Zirconium on the boron site in cubic boron arsenide (q = +1, with off-site relaxation of the zirconium atom) was studied in DFT-HSE06 (remark: from a small supercell, whose images affect the defect strongly), where its on-site force constant of Zr along the softest direction equals 8.0 eV/Å², its on-site force constant of Zr along the intermediate principal axis equals 26.4 eV/Å² and its largest eigenvalue of the on-site force-constant matrix of Zr equals 26.4 eV/Å².

Within one-shot HSE06 on r2SCAN+rVV10 orbitals and geometries, a substrate-free alpha-Al₂O₃ film (R-3c corundum) with (01-12) orientation and 14 layers of cations (indexing cell: 4.8 × 4.8 × 13.0 Å, adsorbates: none) (remark: not checked against measurements; the k-mesh can miss a band edge) is found to have a mean electron affinity χ of the two faces, referenced to the bulk conduction band minimum of -0.01 eV.

Tungsten on the tin site in rutile tin dioxide (P4₂/mnm, no. 136) (spin magnetic moments of 0 and 1 μB in charge states +2 and +1, respectively) was studied in DFT-r2SCAN (remark: this method missed its lab check), where its (+2/+1) double donor level above the valence band equals 1.31 eV and its (+2/+1) double donor level below the conduction band equals 0.47 eV.

A silicon vacancy in Si₂N₂O (disilicon dinitride oxide) (Cmc2₁, no. 36) (charge +1, spin 1/2, about C1 symmetry, nucleus: Si with 1 O at 1.62 Å and 3 N at 1.72 to 1.73 Å, 3.42 Å from the atom with the most spin) was studied in PBEsol on HSE06 geometries (remark: the state is in doubt), where its net spin within the atom's Voronoi cell equals 0.003 electrons.

Within HSE06 on r2SCAN+rVV10 geometries, magnesium- and hafnium-codoped wurtzite Al₀.₆₇Sc₀.₃₃N, with 8.33% and 8.33% of cation sites occupied, respectively (zero stress, one Al₂₄Sc₁₆Hf₄Mg₄N₄₈ SQS supercell, coherent switching path through the planar layered-hexagonal structure) (remark: not checked against measurements) is found to have an energy barrier for polarization reversal of 25.5 meV per formula unit.

Bis(ethylcyclopentadienyl)ruthenium adsorbed on a full inhibitor layer of butanethiol (bound by BuSH + OH* → C4H9S* + H2O; 5.6 per nm²) on Cu₂O(100) with 5.6 bridging OH/nm² (model of native copper oxide) (1.43 nm² slab cell, gas phase at 10 Pa) was studied in transition-state theory on optB88-vdW//r2SCAN+rVV10 (remark: not checked against measurements; crowded by its periodic images; with estimated vibrations), where its log10(equilibrium coverage) of the molecularly adsorbed species at 250 °C, as a fraction of sites and with reactions neglected equals -8.1.

Within ωB97M-V//PBE0-D3(BJ), gaseous MoHCl3(NCMe)2 (NCMe: acetonitrile) is found to have an open-shell broken-symmetry singlet energy relative to the triplet of 32.9 kJ mol⁻¹.

Within DFT-r2SCAN, an O atom (bonded to 1 In, 1 Ga and 1 Zn at 1.80 to 2.12 Å) in amorphous InGaZnO₄ with a low mass density of 5.24 g cm⁻³ (quenched, defect-free, sample ID 5) (remark: such values missed their lab check; a learned potential made the glass) is found to have a nuclear quadrupole coupling constant C_Q of ¹⁷O of 5.57 MHz and a η (EFG) of 0.65.

H₂_ads → 2 H_ads on Ru(0001) (preadsorbed Cp, 2.5 nm⁻²) (A = 1.59 nm²) was studied in harmonic transition-state theory on rev-vdW-DF2 (remark: this method missed its lab check on clean surfaces' barriers), where its log10 of the site-normalized backward rate constant in s⁻¹ at unit coverages, 300 °C equals 4.2 and its log10 γ (reaction probability per gas-phase collision with the surface, no blocking by the layer, 300 °C) equals 0.0.

Within RPBE//rev-vdW-DF2, the reaction Mo((CH3)3CN)2(N(CH3)2)2* → Mo(CH3C(CH2)(CH3)N)((CH3)3CN)(N(CH3)2)2* + H* on Mo(110) precovered with 1.7 N(CH3)2 per nm² (A = 1.75 nm²) (remark: the reactant is unbound in this method, so this means little) is found to have an energy barrier for the surface reaction from the adsorbed initial state of 0.64 eV.

lanthanum-doped Hf₀.₅Zr₀.₅O₂ in the polar Pca2_1 phase, La on 6.25% of cation sites with compensating V_O on 1.56% of O sites (single-domain (111) epitaxial film at -3% in-plane biaxial strain, single Hf₁₅Zr₁₅La₂O₆₃ SQS, 1 ∥ long axis, 3 ∥ polarization defined relative to the fluorite phase) was studied in DFT-PBEsol (remark: not checked against measurements), where its C44 equals 74 GPa, its C55 equals 68 GPa and its C66 equals 102 GPa.

Within r2SCAN+rVV10, Sb_2 cluster on monolayer WSe₂ (lowest-lying isomer found, unreacted with the support) (remark: this method missed its lab check) is found to have a binding energy per atom relative to isolated adatoms (positive = bound) of 1.33 eV, an E_detach (one atom to an isolated adatom) of 2.67 eV and a per-atom atomization energy of the supported cluster, to free atoms and the bare surface of 1.58 eV.